First-principles data

According to DFT (r2SCAN), Ag2PdSn (P4/mmm) has an atomic volume of 17.7 Å^3/atom.
At the DFT (r2SCAN) level, Ni5Pd3Ag2 (C2) shows an average distance from Pd to its 12 nearest neighbors of 2.651 Å and an average distance from Ni to its 12 nearest neighbors of 2.669 Å.
According to DFT (r2SCAN), scandium(III) telluride (C2/c) has a minimum distance from Te to its nearest neighbors of 2.896 Å and a distance from Te to its farthest first-shell neighbor of 2.957 Å.
According to DFT (r2SCAN), Zn2SnGeP4 (I-4) ([100], [001] shear strain component = +3.6%) has a strain energy per atom of 5.415 meV atom⁻¹ and a τ of 2.270 GPa.
At the DFT (r2SCAN) level, SrMg2N2 (P-3m1) shows a theoretical band gap of 2.42 eV.
At the DFT (PBEsol) level, WHfVO6 (P2) shows a magnetization M of 0.10 μB/atom.
At the PET-MAD-S 1.6 (machine-learned potential) level, Cs2PbCl2At2 (I4/mmm) (external pressure of 1.5 GPa) shows an atomic volume of 41.9 Å^3/atom.
At the WC level, RuRh3Pt4 (P4/mmm) shows an electronic DOS in a window of about ±0.2 eV centered on the Fermi energy of 1.289 states/eV per atom.
At the DFT (r2SCAN) level, CaCd2Zn2Te5 (R3m) (+1.5% uniaxial strain along [0001], other dimensions held) shows a strain energy per atom of 1.766 meV atom⁻¹ and a uniaxial stress (tension positive) of 1.099 GPa.
At the DFT (r2SCAN) level, SrPdCuGe2 (I-4m2) shows a unit-cell parameter a of 4.336 Å, a c of 10.22 Å, a mass density of 6.962 g/cc, an avg. NN distance rNN of 2.669 Å, a minimum distance from Cu to its nearest neighbors of 2.503 Å and a distance from Cu to its farthest first-shell neighbor of 2.503 Å.
At the r2SCAN-L level, HfNb3C2N2 (P3m1) (remark: doubtful: it includes the strain energy of another functional's geometry) shows a formation enthalpy of -0.78 eV per atom.
At the DFT (PBEsol) level, Cd2SeO (P-4m2) shows an atomic volume of 21.5 Å^3/atom.